DFT results

formula; space group; system; theory; result
rhombohedral Cs₂RbRhF₆ (cesium rubidium rhodium fluoride); R3̄, no. 148; under +1.5% shear between [112̄0] and [0001]; DFT (PBEsol); "lowest optical phonon at the zone centre (negative if imaginary) 10.19 cm⁻¹; mean electronic relative permittivity 2.559; long-wavelength refractive index (mean over directions) 1.600"
AlB2N2P; I-4m2; +1.5% uniaxial strain along [110]; r2SCAN meta-GGA; lowest optical phonon at the zone centre (negative if imaginary) 273.2 cm⁻¹